Calculated properties

Calculations on KSrSb (space group P4/nmm) with rVV10 yield a G_Hill of 6.95 GPa, a Young's modulus (Voigt–Reuss–Hill average) of 18.27 GPa, an elastic constant C11 of 29.86 GPa, an elastic constant C12 of 3.39 GPa and an elastic constant C13 of 13.42 GPa.
Calculations on HfZrN2O (space group I4mm) with SevenNet-0 (machine-learned potential) yield a G_Hill of 27.56 GPa, a Young's modulus (Voigt–Reuss–Hill average) of 77.30 GPa, an elastic constant C11 of 147.6 GPa, an elastic constant C12 of 110.0 GPa, an elastic constant C13 of 118.5 GPa and an elastic constant C33 of 238.1 GPa.